Computed values

AlB<sub>2</sub>Zr<sub>2</sub> in Cmmm; r2SCAN; Al NQCC (absolute value) 1.74 MHz; frequency of the uppermost Al NQR line 0.492 MHz; EFG V<sub>zz</sub> (B) 0.51 ×10²¹ V/m²; asymmetry parameter η of the B EFG tensor 0.08; B NQCC (absolute value) 0.504 MHz; frequency of the uppermost B NQR line 0.252 MHz
Ir<sub>6</sub>ScZr in P4/mmm; r2SCAN; Zr NQCC (absolute value) 1.82 MHz; frequency of the uppermost Zr NQR line 0.546 MHz
Ba<sub>2</sub>Br<sub>6</sub>Co in P2<sub>1</sub>/c; r2SCAN+U+rVV10; Co NQCC (absolute value) 81.9 MHz; frequency of the uppermost Co NQR line 17.5 MHz
C<sub>12</sub>H<sub>17</sub>NO<sub>4</sub>S in P2<sub>1</sub>; r2SCAN+rVV10; S NQCC (absolute value) 7.18 MHz; frequency of the uppermost S NQR line 3.75 MHz
Ba<sub>3</sub>ClGaSe<sub>4</sub> in Pnma; r2SCAN+rVV10; Cl NQCC (absolute value) 4.85 MHz; frequency of the uppermost Cl NQR line 2.70 MHz
Ga<sub>3</sub>Ge<sub>4</sub>Sr<sub>2</sub>Zn in P-4m2; r2SCAN; Zn NQCC (absolute value) 1.98 MHz; frequency of the uppermost Zn NQR line 0.593 MHz
Ge<sub>2</sub>Mg<sub>2</sub>SrZn<sub>2</sub> in R-3m; r2SCAN; Mg NQCC (absolute value) 0.504 MHz; frequency of the uppermost Mg NQR line 0.151 MHz; EFG V<sub>zz</sub> (Zn) -1.05 ×10²¹ V/m²; asymmetry parameter η of the Zn EFG tensor 0.00; Zn NQCC (absolute value) 3.11 MHz; frequency of the uppermost Zn NQR line 0.932 MHz
Cl<sub>4</sub>InLiSn in P2<sub>1</sub>/m; r2SCAN+rVV10; In NQCC (absolute value) 143 MHz; frequency of the uppermost In NQR line 23.6 MHz; EFG V<sub>zz</sub> (Sn) -17.4 ×10²¹ V/m²; asymmetry parameter η of the Sn EFG tensor 0.14